| formula | system | method | remark | result |
|---|---|---|---|---|
| the gas-phase insertion Co(tmeda)Cl2 + SiF2 → Co(SiClF2)(tmeda)Cl | tmeda: tetramethylethylenediamine | PW6B95-D3(BJ)//ωB97X-D3(BJ) | the same calculation in ωB97M-V missed its lab check on transition metals' reaction enthalpies | 298 K reaction enthalpy -119.8 kJ mol⁻¹ |
| gas-phase protolysis Cu(dmap)2 + CH3CH(CH3)OH → Cu(CH3CH(CH3)O)(dmap) + Hdmap | Hdmap: 1-dimethylamino-2-propanol, dmap: 1-dimethylamino-2-propoxide | PBE0-D3(BJ)//ωB97X-D3(BJ) | the same calculation in ωB97M-V missed its lab check on transition metals' reaction enthalpies | 298 K reaction enthalpy 80.8 kJ mol⁻¹ |
| gas-phase protolysis Ru(Me-amd)2(CO)2 + HCOOH → Ru(Me-amd)(HCOO)(CO)2 + HMe-amd | HMe-amd: N,N'-dimethylacetamidine, Me-amd: N,N'-dimethylacetamidinate | r²SCAN-D4//ωB97X-D3(BJ) | the same calculation in ωB97M-V missed its lab check on transition metals' reaction enthalpies | 298 K reaction enthalpy 0.7 kJ mol⁻¹ |
| gas-phase ligand-exchange reaction Hf(CH3O)4 + GeH4 → HfH(CH3O)3 + GeH3OCH3 | - | ωB97M-V//ωB97X-D3(BJ) | not checked against measurements | 298 K reaction enthalpy 136.9 kJ mol⁻¹; ΔG of reaction at 100 °C and 1 bar 125.1 kJ mol⁻¹; ΔG of reaction at 200 °C and 1 bar 120.4 kJ mol⁻¹; ΔG of reaction at 300 °C and 1 bar 115.4 kJ mol⁻¹; ΔG of reaction at 400 °C and 1 bar 110.2 kJ mol⁻¹ |